Computed values

crystal, symmetry, case, theory, remark, result
BaCdOS, P6_3mc, -, DFT (PBEsol), -, static refractive index n(0) averaged over directions 2.275
TaNbP2, Pmm2, -1.5% (010) biaxial strain, r2SCAN meta-GGA, -, density of states within about 0.2 eV of the Fermi energy 0.097 states/eV per atom; strain energy per atom 7.781 meV per atom; average in-plane stress (tensile positive) -5.294 GPa
AlGa2PBi2, I-4m2, -, SevenNet-l3i5 (machine-learned potential), -, bulk modulus B 45 GPa
PtCuAl, Ama2, -, r²SCAN+SOC, -, volume per atom 13.5 Å³ per atom
MgHgS2, P-4m2, at 4 gigapascals, DFT (PBEsol), -, wavenumber of the lowest-lying optical phonon at the Brillouin zone centre (negative if imaginary) 38.26 cm⁻¹
scheelite-type HfGeO4, -, "+2.4% (001) biaxial strain, out-of-plane dimension fixed", HSE06+BSE, -, E_b (lowest direct exciton) 0.396 eV; E_X (lowest bright state) 5.434 eV; refractive index at λ = 589 nm from the Bethe–Salpeter equation 2.134
BaRuZnGe2, I-4m2, -, DFT (PBEsol), without LO-TO splitting, top zone-centre optical mode 230 cm⁻¹
TiSTe, P-6m2, at 1.5 gigapascals, DFT-LDA, -, density of states within about 0.2 eV of the Fermi energy 0.904 states/eV per atom; largest single-site spin moment (m_max) 0.000 μB
Zr2Pd, C2/m, -, MS-PBEl, -, density of states within about 0.4 eV of the Fermi energy 0.694 states/eV per atom
B3N2P, I-4m2, -1.6% uniaxial strain along [110], r2SCAN meta-GGA, -, strain energy per atom 3.351 meV per atom; uniaxial normal stress (compression negative) -8.362 GPa
Nb3C2, R3m, -, optB88-vdW, -, calculated band gap E_g 0.00 eV
GeSi2, I-4m2, uniaxial strain ∥ [001]: +1.2%, PET-OMAD-S (machine-learned potential), -, volume per atom 20.9 Å³ per atom